Task: estimate the r²SCAN result for a (10-10)-oriented surface of hexagonal NiMg$_2$Si (space group No. 194) (7.1 Å film).
Answer: density of states N(E) averaged over approximately E$_F$ ± 0.4 eV 0.414 states/eV per atom

Task: estimate the r²SCAN50 result for orthorhombic NiKCsCl$_5$ (space group No. 44).
Answer: V/N 30.8 A^3/atom

Q: What does HSE give for trigonal In$_2$AuNi (space group No. 164)?
A: The density of states N(E) averaged over approximately E$_F$ ± 0.2 eV is 0.329 states/eV per atom and the average electron speed at the Fermi level is 11.17 10⁵ m/s.

Q: What does r²SCAN give for orthorhombic BiIn$_2$Sr (space group No. 59)?
A: The density of states N(E) averaged over approximately E$_F$ ± 0.2 eV is 0.312 states/eV per atom.